## TiI4 adsorbate on a C54-type TiSi2(111) slab with Si termination and 8.8 preadsorbed CH3 per nm², cell cross-section 1.36 nm^2
r²SCAN+rVV10//rev-vdW-DF2 results
remark: the same calculation in rev-vdW-DF2 missed its lab check on clean surfaces; the surface itself rearranges; an adsorbed state may be short-lived; may include a further rebuilding of the surface; it binds differently on the clean surface
change in adsorption energy from the clean surface (positive if weaker): 0.74 eV

## atomic H adsorbed on Al/Ni-terminated NiAl(110) precovered with 1.2 iPr-amd per nm², 1.64 nm² cell, iPr-amd: N,N'-diisopropylacetamidinate
RPBE//rev-vdW-DF2 results
remark: the same calculation in rev-vdW-DF2 missed its lab check on clean surfaces; the clean surface's cell may differ in width
change in adsorption energy from the clean surface (positive if weaker): -0.01 eV

## NH$_{2}$ on Rh(211) at an initial Cp coverage of 1.7 nm⁻², simulation cell of 1.78 nm² in the surface plane
RPBE//rev-vdW-DF2 results
remark: the same calculation in rev-vdW-DF2 missed its lab check on clean surfaces; the search may have missed a lower arrangement of the layer; the clean surface's cell may differ in width
change in adsorption energy from the clean surface (positive if weaker): 0.10 eV

## MoI4 adsorbed on Si-terminated Mo3Si(110) precovered with 7.4 Cl per nm², 1.35 nm² cell
optB88-vdW//rev-vdW-DF2 results
remark: the same calculation in rev-vdW-DF2 missed its lab check on clean surfaces; the layer rearranges into a higher form than its reference, and a lower one may exist; it may split as it lands; it binds differently on the clean surface
change in adsorption energy from the clean surface (positive if weaker): 2.71 eV

## N$_{2}$ on Ir(111) at an initial Cp coverage of 1.9 nm⁻², simulation cell of 1.61 nm² in the surface plane
RPBE//rev-vdW-DF2 results
remark: the same calculation in rev-vdW-DF2 missed its lab check on clean surfaces; the layer has a lower arrangement that the search missed; the clean surface's cell may differ in width
change in adsorption energy from the clean surface (positive if weaker): 0.20 eV

## HCOO on (0001)-oriented ruthenium with a preadsorbed MeCp density of 1.9 × 10¹⁴ cm⁻², simulation cell of 1.59 nm² in the surface plane
rev-vdW-DF2 results
remark: this method missed its lab check on clean surfaces; the clean surface's cell may differ in width
change in adsorption energy from the clean surface (positive if weaker): -0.24 eV

## CH3OH adsorbed on Mo(321) precovered with 3.0 (CH3)3CN per nm², 1.67 nm² cell
r²SCAN+rVV10//rev-vdW-DF2 results
remark: the same calculation in rev-vdW-DF2 missed its lab check on clean surfaces; the layer has a lower arrangement that the search missed; the search may have missed a lower arrangement of the layer; the clean surface's cell may differ in width
change in adsorption energy from the clean surface (positive if weaker): 0.15 eV

## PF3 adsorbed on Si-terminated PtSi(011) (axes b < a < c) precovered with 10.1 Si per nm², 1.58 nm² cell
RPBE//rev-vdW-DF2 results
remark: the same calculation in rev-vdW-DF2 missed its lab check on clean surfaces; it binds differently on the clean surface
change in adsorption energy from the clean surface (positive if weaker): -0.06 eV

## Al(CH$_{3}$)$_{3}$ adsorbed at Al/Sc-terminated Al$_{3}$Sc(111) with 2.5 nm⁻² of pre-adsorbed Me-amd, 2.03 nm² cell, Me-amd: N,N'-dimethylacetamidinate
RPBE//rev-vdW-DF2 results
remark: the same calculation in rev-vdW-DF2 missed its lab check on clean surfaces; the layer rearranges into a higher form than its reference, and a lower one may exist; the clean surface's cell may differ in width
change in adsorption energy from the clean surface (positive if weaker): 0.60 eV

## MoOCl4 adsorbed on Si-terminated tetragonal MoSi2(112) precovered with 3.2 N(CH3)2 per nm², 1.24 nm² cell
r²SCAN+rVV10//rev-vdW-DF2 results
remark: the same calculation in rev-vdW-DF2 missed its lab check on clean surfaces; the surface itself rearranges; it may split as it lands
change in adsorption energy from the clean surface (positive if weaker): 0.10 eV

## TiI4 adsorbed on Al-terminated γ-TiAl(110) precovered with 3.7 CH3CH(CH2)CH3 per nm², 1.37 nm² cell
optB88-vdW//rev-vdW-DF2 results
remark: the same calculation in rev-vdW-DF2 missed its lab check on clean surfaces; the surface itself rearranges; an adsorbed state may be short-lived; may include a further rebuilding of the surface; it binds differently on the clean surface
change in adsorption energy from the clean surface (positive if weaker): 0.14 eV

## CH3O-precovered (8.6 nm⁻²), Al-terminated Al3Ta(110) with adsorbed AlCl3, cell cross-section 1.4 nm^2
r²SCAN+rVV10//rev-vdW-DF2 results
remark: the same calculation in rev-vdW-DF2 missed its lab check on clean surfaces; the surface itself rearranges; the layer rearranges into a lower form than its reference; it may split as it lands; it binds differently on the clean surface
change in adsorption energy from the clean surface (positive if weaker): 1.84 eV

## atomic Co adsorbed on Co/Si-terminated CoSi(100) precovered with 15.4 Si per nm², simulation cell of 1.56 nm² in the surface plane
optB88-vdW//rev-vdW-DF2 results
remark: the same calculation in rev-vdW-DF2 missed its lab check on clean surfaces; the surface itself rearranges; the layer is metastable; the clean surface's cell may differ in width
change in adsorption energy from the clean surface (positive if weaker): -1.93 eV

## SiCl4 adsorbed on Si-terminated CoSi2(111) precovered with 2.7 Me-amd per nm², 1.49 nm² cell, Me-amd: N,N'-dimethylacetamidinate
optB88-vdW//rev-vdW-DF2 results
remark: the same calculation in rev-vdW-DF2 missed its lab check on clean surfaces; the layer has a lower arrangement that the search missed; the clean surface's cell may differ in width
change in adsorption energy from the clean surface (positive if weaker): -0.58 eV

## WCl$_{5}$ at Si-terminated WSi$_{2}$(112) (tetragonal polymorph) precovered by 4.8 CH$_{3}$ per nm², simulation cell of 1.24 nm² in the surface plane
optB88-vdW//rev-vdW-DF2 results
remark: the same calculation in rev-vdW-DF2 missed its lab check on clean surfaces; an adsorbed state may be short-lived; it binds differently on the clean surface
change in adsorption energy from the clean surface (positive if weaker): 2.05 eV

## SiHI$_{2}$ adsorbed on Si-terminated MnP-type RhSi(011) (axes b < a < c) precovered with 8.8 Cl per nm², simulation cell of 1.58 nm² in the surface plane
rev-vdW-DF2 results
remark: this method missed its lab check on clean surfaces; an adsorbed state may be short-lived
change in adsorption energy from the clean surface (positive if weaker): 0.61 eV

## SiH$_{3}$N(CH$_{3}$)$_{2}$ adsorbed at Ni/Si-terminated NiSi(111) with 1.9 nm⁻² of pre-adsorbed Me-amd, 1.54 nm² cell, Me-amd: N,N'-dimethylacetamidinate
rev-vdW-DF2 results
remark: this method missed its lab check on clean surfaces; the layer rearranges into a higher form than its reference, and a lower one may exist; an adsorbed state may be short-lived; it may split as it lands; the search may have missed a lower arrangement of the layer; the clean surface's cell may differ in width; it binds differently on the clean surface
change in adsorption energy from the clean surface (positive if weaker): 0.23 eV

## Ni(CH2CHCH2)Cp adsorbed on Ni-terminated δ-Ni2Si(100) (axes b < a < c) precovered with 5.7 CH3 per nm², simulation cell of 1.05 nm² in the surface plane
RPBE//rev-vdW-DF2 results
remark: the same calculation in rev-vdW-DF2 missed its lab check on clean surfaces; it binds differently on the clean surface
change in adsorption energy from the clean surface (positive if weaker): 1.96 eV

## Cu(P(CH3)3)(acac) adsorbed on Al-terminated θ-CuAl2(001) precovered with 5.5 CH3 per nm², 1.83 nm² cell, acac: acetylacetonate
RPBE//rev-vdW-DF2 results
remark: the same calculation in rev-vdW-DF2 missed its lab check on clean surfaces; the surface itself rearranges; the layer rearranges into a higher form than its reference, and a lower one may exist; it may split as it lands; a bond is so stretched that an adsorbate may be little more than its pieces; the clean surface was searched harder than the layer
change in adsorption energy from the clean surface (positive if weaker): 2.15 eV

## RuF5 adsorbed on Ru/Si-terminated CsCl-type RuSi(110) precovered with 7.2 CH3 per nm², simulation cell of 0.97 nm² in the surface plane
optB88-vdW//rev-vdW-DF2 results
remark: the same calculation in rev-vdW-DF2 missed its lab check on clean surfaces; the surface itself rearranges; the layer rearranges into a higher form than its reference, and a lower one may exist; an adsorbed state may be short-lived
change in adsorption energy from the clean surface (positive if weaker): 1.72 eV